Simulation summary

We ran r2SCAN+rVV10 on TiMnIrNi in Pmmm (remark: not the ground state) and found that its computed energy band gap is 0.00 eV.
We ran r²SCAN on CdHgSTe in Pmm2 (remark: doubtful: the gap is so narrow that the bands may be crossed or inverted) and found that its computed energy band gap is 0.07 eV.